Computed values

C9H9N3O6 in P-1, no. 2 | r²SCAN+rVV10 | electrons per atom (filled shells, N 2p): 2.8 | band centre from the valence band top (filled shells, N 2p): -5.07 eV
NdOs2B2 in Fddd | r²SCAN | states at the Fermi level: 0.34 per eV per atom